PBEsol ΔSCF on r2SCAN+rVV10 geometries run on amorphous SiO2 with 4.1 OH per nm², surface O atom (bonded to H and Si, and to Hf of the adsorbate; 0.7 Å below the adsorbate-free surface's top heavy atom) beside the adsorbed product of the step O-H* + O-Hf(OH)3* → (O)2Hf(OH)2* + H2O (earlier: HfCl4 binds at O-H and loses Cl as HCl, then H2O replaces the grafted group's Cl with OH, releasing HCl (three times)), coverage 0.69 per nm² (remark: its lab check passed, but had no case like this; one small patch, and a learned potential made the glass; the surface is metastable, as it has a lower form; the product may have lower forms) finished: O 1s binding energy (referenced to the vacuum level of the adsorbate-free surface, calibrated to one measured line) = 539.57 eV, ΔE_B(O 1s) relative to the substrate line = 1.41 eV